With transition-state theory on optB88-vdW//r²SCAN+rVV10 (no better than guessing on published processes), we obtain for the initial uptake of bis(ethylbenzene)molybdenum with no inhibitor on uncovered TiN(100) compared with amorphous SiO2 having an OH density of 4.1 nm⁻² (precursor pressure at the surface 10 Pa) (remark: r2SCAN+rVV10 missed its lab check on sticking probabilities; first steps on ideal surfaces, not a film's selectivity; one patch of a glass that a learned potential made; the limits are for a further step that takes 1 s or no time; the slab has a lower form; this approach missed its lab check on selectivity; uptake on SiO2 is rough; uptake on TiN(100) may be too high) a lower limit of log10(uptake rate on TiN(100) / uptake rate on SiO2) at 150 °C of -3.6, a lower limit of log10(uptake rate on TiN(100) / uptake rate on SiO2) at 250 °C of -2.0, a lower limit of log10(uptake rate on TiN(100) / uptake rate on SiO2) at 350 °C of -1.7, an upper bound on log10(r_TiN(100)/r_SiO2) at 150 °C of 3.2, an upper bound on log10(r_TiN(100)/r_SiO2) at 250 °C of 2.3 and an upper bound on log10(r_TiN(100)/r_SiO2) at 350 °C of 4.2.